Simulation summary

GeSeS (P2₁/c)
functional: r2SCAN
calculated band gap: 2.21 eV

Sr₂CuCrO₃S (P4/nmm)
functional: r2SCAN+rVV10
calculated band gap: 1.72 eV

FeGa₈Si₇O₂₈ (P1)
functional: HSE06
calculated band gap: 2.47 eV

Hf₈Te₇Se₃₂S (C2/m)
functional: HSE06
calculated band gap: 0.92 eV

VMo₃Sb₄O₄F₃₆ (P1)
functional: HSE06
calculated band gap: 3.09 eV

Ru₃Al₂Ge₄ (Cmcm)
functional: r2SCAN
calculated band gap: 0.00 eV

BaNd₂ZnO₅ (I4/mcm)
functional: DD-r2SCANH
remark: 4f levels left out
calculated band gap: 5.39 eV

Pd₁₅TcSe₃₂ (P1̄)
functional: r2SCAN
calculated band gap: 0.00 eV

Mg₂Rh₃In (Cmmm)
functional: r2SCAN
calculated band gap: 0.00 eV

tetragonal chalcocite (copper(I) sulfide)
functional: HSE06
calculated band gap: 1.75 eV
experiment: Cu2S (phase not stated): band gap = 1.2 eV (0 K)

VCl₃·6H₂O (P2₁/c)
functional: HSE06
calculated band gap: 3.43 eV

CuPSe (Pnma)
functional: HSE06
calculated band gap: 0.00 eV

AgCuGa₂O₄ (P6̄m2)
functional: an optimally tuned hybrid with spin-orbit coupling
calculated band gap: 2.15 eV

Ba₃SrLa₈F₃₂ (P1)
functional: PBE0
calculated band gap: 10.19 eV

CuAlOS (P4/nmm)
functional: r2SCAN
calculated band gap: 0.83 eV

Hf5ZrN6 (C2/m)
functional: PBEsol
calculated band gap: 0.00 eV